Task: estimate the ωB97M-V//ωB97X-D3(BJ) result for gaseous Ru(C4H6)(CO)2 (name: (butadiene)dicarbonylruthenium).
Answer: C 2p share of the extra electron's orbital in the relaxed anion 40 %, Ru 4d share of the extra electron's orbital in the relaxed anion 34 %, Ru 5s share of the extra electron's orbital in the relaxed anion 9 %, O 2p share of the extra electron's orbital in the relaxed anion 7 %, share of the extra electron's orbital in the relaxed anion that lies outside the free atoms' occupied shells 6 % and root-mean-square radius of the extra electron's orbital in the relaxed anion 2.0 Å

Task: estimate the ωB97M-V//ωB97X-D3(BJ) result for gaseous GeMe3(acac) (name: (acetylacetonato)trimethylgermane) (remark: the ion is at best metastable).
Answer: C 2p share of the extra electron's orbital in the relaxed anion 64 %, O 2p share of the extra electron's orbital in the relaxed anion 22 %, H 1s share of the extra electron's orbital in the relaxed anion 9 %, share of the extra electron's orbital in the relaxed anion that lies outside the free atoms' occupied shells 5 % and root-mean-square radius of the extra electron's orbital in the relaxed anion 2.1 Å